Computed values

Task: estimate the r²SCAN+rVV10 result for BaSn2Bi [Cm, no. 8].
Answer: mean Bader effective charge Q_B of Ba 1.20 e, mean Bader effective charge Q_B of Sn -0.38 e and mean Bader effective charge Q_B of Bi -0.45 e

Task: estimate the r2SCAN result for Y2Pt6B [P-3m1, no. 164].
Answer: mean Bader effective charge Q_B of Y 1.84 e, mean Bader effective charge Q_B of Pt -0.68 e and mean Bader effective charge Q_B of B 0.42 e

Task: estimate the r²SCAN+U+rVV10 result for CsHgCo2Br8 [R-3].
Answer: mean Bader effective charge Q_B of Cs 0.86 e, mean Bader effective charge Q_B of Hg 0.80 e, mean Bader effective charge Q_B of Co 1.09 e and mean Bader effective charge Q_B of Br -0.48 e

Q: What does r2SCAN give for K2MgZn3F12 [R-3m]?
A: The mean Bader effective charge Q_B of K is 0.94 e, the mean Bader effective charge Q_B of Mg is 1.79 e, the mean Bader effective charge Q_B of Zn is 1.69 e and the mean Bader effective charge Q_B of F is -0.73 e.